{"compound": "hexagonal MnGa₂SiO₆", "space_group": "P-6m2", "system": "P = 3 GPa", "method": "PBEsol", "magnetization M [μB/atom]": 0.42}
{"compound": "rhombohedral VOF (vanadium(III) oxyfluoride)", "space_group": "R-3m", "method": "PBEsol", "magnetization M [μB/atom]": 0.67}
{"compound": "trigonal CoZnO₂", "space_group": "P3m1", "system": "biaxial ε_∥ = +1.5%, (0001) plane", "method": "TPSS", "remark": "not the ground state", "magnetization M [μB/atom]": 0.75}
{"compound": "CoZnTe2", "space_group": "P-4m2", "system": "on the lattice of MnZnTe2", "method": "r²SCAN", "magnetization M [μB/atom]": 0.00}
{"compound": "CsCl-type SiCo", "space_group": "Pm-3m", "method": "PBEsol", "magnetization M [μB/atom]": 0.31}
{"compound": "monoclinic CaCrCl₅", "space_group": "C2/c", "method": "PBEsol", "magnetization M [μB/atom]": 0.43}
{"compound": "rhombohedral iron(III) fluoride", "space_group": "R-3c", "method": "PBE+U", "magnetization M [μB/atom]": 0.00}
{"compound": "α-ferrous sulfate", "system": "uniaxial [100] strain of -1.2%", "method": "PBE", "magnetization M [μB/atom]": 0.67}